Computed values

crystal; space group; system; theory; remark; result
MnFe2Ni; P3m1, trigonal; -; PBE; doubtful; "density of states within about 0.2 eV of the Fermi level 1.317 states/eV per atom; mean Fermi velocity 2.469 10⁵ m/s; spin polarisation near the Fermi level -7.69 %; largest spin moment on one atom 1.955 μB; Drude plasma energy (mean over directions) 4.952 eV; Drude plasma energy (in the basal plane) 5.351 eV"
SnSi2Ge3; P3m1; -; PBE+SOC; -; density of states within about 0.2 eV of the Fermi level 0.028 states/eV per atom
KLaNb2O6; P4/mmm, tetragonal; -; LDA; -; density of states within about 0.2 eV of the Fermi level 0.271 states/eV per atom
BaSrGe6; Fm-3m; -; PBE; doubtful; density of states within about 0.2 eV of the Fermi level 0.343 states/eV per atom
cubic Pt3Al; -; -; AM05; -; "density of states within about 0.2 eV of the Fermi level 0.688 states/eV per atom; mean Fermi velocity 3.823 10⁵ m/s"
ZrTaSi4; F222, orthorhombic; +1% strain applied along the [001] axis; PBEsol; -; "density of states within about 0.2 eV of the Fermi level 0.226 states/eV per atom; energy relative to the unstrained cell 1.689 meV/atom; uniaxial stress, positive in tension 3.661 GPa"
ScZn2; I4/mmm, tetragonal; -; PBEsol; -; "density of states within about 0.2 eV of the Fermi level 0.735 states/eV per atom; mean Fermi velocity 4.406 10⁵ m/s; shear modulus (Hill average) 46.85 GPa; Young's modulus (Hill average) 118.8 GPa; elastic constant C11 114.4 GPa; elastic constant C12 64.18 GPa"
Ru2NiSi6; P-3m1; -; LAK; -; density of states within about 0.2 eV of the Fermi level 0.395 states/eV per atom
MoVS3Se; P3m1, trigonal; -3.6% biaxial strain in (0001), no Poisson relaxation; PBE+D3(BJ); -; "density of states within about 0.2 eV of the Fermi level 0.431 states/eV per atom; spin polarisation near the Fermi level -18.91 %; largest spin moment on one atom 0.473 μB; energy relative to the unstrained cell 37.49 meV/atom; mean in-plane stress, positive in tension -10.08 GPa"
bcc Cs; -; +3% biaxial strain in (111), no Poisson relaxation; PBE+SOC; -; "density of states within about 0.2 eV of the Fermi level 0.888 states/eV per atom; mean Fermi velocity 7.195 10⁵ m/s; energy relative to the unstrained cell 7.848 meV/atom; mean in-plane stress, positive in tension 0.481 GPa"
Cu4Zn; P-6m2, hexagonal; -; vdW-DF-cx; -; density of states within about 0.2 eV of the Fermi level 0.299 states/eV per atom
Pt3SSe5; P3m1, trigonal; +1.5% biaxial strain parallel to (0001); PBEsol; -; density of states within about 0.2 eV of the Fermi level 0.224 states/eV per atom
zinc-blende GaBi; -; +0.5% strain applied along the [110] axis; rSCAN; -; density of states within about 0.2 eV of the Fermi level 0.062 states/eV per atom
Y4BiAsO4; C2/m, monoclinic; -4.5% strain along [010], no Poisson relaxation; PBEsol; -; "density of states within about 0.2 eV of the Fermi level 0.125 states/eV per atom; energy relative to the unstrained cell 18.97 meV/atom; uniaxial stress, positive in tension -7.049 GPa"
HfZr3CN3; P3m1, trigonal; under +2.25% shear between [1-100] and [0001]; LDA; -; density of states within about 0.2 eV of the Fermi level 0.269 states/eV per atom
WReS2Se2; P-6m2, hexagonal; -; PBE+D3(BJ); -; "density of states within about 0.2 eV of the Fermi level 0.427 states/eV per atom; spin polarisation near the Fermi level 11.93 %; largest spin moment on one atom 0.410 μB"
ordered Ti0.5Hf0.5SeTe; Pm, monoclinic; -; PBE+D3(BJ); doubtful; density of states within about 0.2 eV of the Fermi level 0.313 states/eV per atom
AlB2-type YB2; -; -; PW91; -; "density of states within about 0.2 eV of the Fermi level 0.321 states/eV per atom; mean Fermi velocity 6.042 10⁵ m/s"
B2 ScAl; -; -; PBEsol; -; "density of states within about 0.2 eV of the Fermi level 0.398 states/eV per atom; mean Fermi velocity 4.522 10⁵ m/s; shear modulus (Hill average) 44.53 GPa; Young's modulus (Hill average) 113.0 GPa; elastic constant C11 97.86 GPa; elastic constant C12 73.05 GPa"
Ru2Co2CuAl3; P2/m; +3% biaxial strain in the (001) plane; WC; -; density of states within about 0.2 eV of the Fermi level 1.030 states/eV per atom
FeNbTe3; P21/m, monoclinic; non-spin-polarized; r2SCAN+rVV10; -; density of states within about 0.2 eV of the Fermi level 0.756 states/eV per atom
β-WB; Cmcm; -; PBE; -; "density of states within about 0.2 eV of the Fermi level 0.403 states/eV per atom; mean Fermi velocity 6.623 10⁵ m/s"
ordered AuCl0.5Br0.5; Amm2, orthorhombic; -; AM05; doubtful: it relaxed to a cell whose proportions differ from the given one's by over 8%; "density of states within about 0.2 eV of the Fermi level 0.156 states/eV per atom; mean Fermi velocity 4.067 10⁵ m/s"
MoReTe4; P-6m2, hexagonal; -; r2SCAN; -; density of states within about 0.2 eV of the Fermi level 0.571 states/eV per atom